DFT results

r2SCAN+U shifted to the HSE06 gap run on SnCoTeO6 (P-31c) finished: n(E ⊥ c) at 589 nm = 2.05, refractive index at 589 nm for light polarized along c = 1.98
r2SCAN+U shifted to the HSE06 gap run on Rb3CoNO3Cl4 (Pnma) finished: refractive index along the a axis at 589 nm = 1.61, index of refraction for b-polarized light (589 nm) = 1.63, refractive index at 589 nm for light polarized along c = 1.56
r2SCAN+rVV10 shifted to the HSE06 gap run on C10H13NO5 (P-1) finished: refractive index at 589 nm in a direction 33° from the b axis = 1.52, real part of the refractive index at 589 nm with the electric field 4° off the a axis = 1.91, index of refraction at 589 nm for light polarized 31° from the c-axis = 2.09
r2SCAN+U shifted to the HSE06 gap run on Cu2CeNaCl8 (P-1) finished: real part of the refractive index at 589 nm with the electric field 52° off the a axis = 1.06, real part of the refractive index at 589 nm with the electric field 43° off the a axis = 1.71, index of refraction at 589 nm for light polarized 34° from the c-axis = 2.02
r2SCAN+rVV10 shifted to the HSE06 gap run on C5H12N2S (C2/c) finished: real part of the refractive index at 589 nm with the electric field 34° off the a axis = 1.61, index of refraction at 589 nm for light polarized 28° from the c-axis = 1.80, index of refraction for b-polarized light (589 nm) = 1.89
r2SCAN+rVV10 shifted to the HSE06 gap run on C10H7N3 (P-1) finished: index of refraction at 589 nm for light polarized almost perpendicular to the ac-plane = 1.54, real part of the refractive index at 589 nm with the electric field 9° off the a axis = 1.91, index of refraction at 589 nm for light polarized 27° from the c-axis = 2.43
r2SCAN shifted to the HSE06 gap run on ZnBaTe2O7 (Ama2) finished: refractive index along the a axis at 589 nm = 2.03, index of refraction for b-polarized light (589 nm) = 1.94, refractive index at 589 nm for light polarized along c = 2.06
r2SCAN shifted to the HSE06 gap run on LaTlK2O4 (P2/m) finished: refractive index along c* at a wavelength of 589 nm = 2.01, refractive index along the a axis at 589 nm = 2.14, index of refraction for b-polarized light (589 nm) = 2.17